First-principles data

formula, space group, method, result
Tl₃MnBr₅, I4/mcm, r2SCAN+U+rVV10, mh (∥ ab) 0.77 mₑ
C₁₄H₈Br₂, C2/c, r2SCAN+rVV10, hole mass 11° off the c-axis 2.8 mₑ; hole effective mass along b 2.9 mₑ; hole eff. mass (11° from bc-plane normal) 4.7 mₑ
Li₆SeO₆, R3̄, r2SCAN, mh (∥ ab) 5.1 mₑ; effective mass of holes in the c direction 5.8 mₑ
Ba₂La₂MgTi₃O₁₂, R3̄m, r2SCAN, mh (∥ ab) 1.8 mₑ; effective mass of holes in the c direction 2.0 mₑ
Ca₂RuO₄, Pbca, r2SCAN, hole effective mass along b 1.7 mₑ; effective hole mass parallel to a 2.3 mₑ
Cs₂VO₄H, Cmc2₁, r2SCAN, effective hole mass parallel to a 4.0 mₑ; effective mass of holes in the c direction 14 mₑ; hole effective mass along b 26 mₑ
BaSiO₃, C2/c, r2SCAN, hole mass 11° off the c-axis 7.2 mₑ; hole effective mass along b 21 mₑ; hole eff. mass (11° from bc-plane normal) 36 mₑ
GaTeS3, P21/c, r2SCAN+rVV10, effective mass of holes in the [101] direction 0.092 mₑ; hole effective mass along b 2.8 mₑ; effective mass of holes in the [101̄] direction 5.9 mₑ